Ca₅Se₄Te (No. 87) (-1% (001) biaxial strain) was studied in r2SCAN meta-GGA, where its a-axis length equals 9.429 Å, its lattice parameter c equals 6.064 Å, its ρ equals 3.966 g/cc, its mean distance to the closest neighbouring atom equals 2.920 Å, its shortest Te–neighbor distance in the first coordination shell equals 3.032 Å and its longest Te bond length in the first coordination shell equals 3.088 Å.
Within PBEsol+DMFT, Cu3Au-type MnNi₃ (-1.6% (001) biaxial strain) is found to have a highest long-lived on-site d-electron moment in the paramagnetic (PM) phase of 3.393 Bohr magnetons and a largest instantaneous d-shell magnetic moment of 3.584 Bohr magnetons.